Simulation summary

| compound | symmetry | method | result | experiment |
|---|---|---|---|---|
| Ga2 O5 Si1 | Pnnm | DFT-r2SCAN | volumetric mass density 4.42 g/cm3; formation energy ΔE<sub>cp</sub> relative to the most competing phases 19 meV per atom; E<sub>coh</sub> 5.49 eV/atom | - |
| Cs1 Hg1 Nd1 Se3 | Cmcm | DFT-HSE06 | volumetric mass density 5.88 g/cm3; formation energy ΔE<sub>cp</sub> relative to the most competing phases -25 meV per atom | density = 6.219 g/cm³ (orthorhombic, 153 K, calculated from X-ray cell) |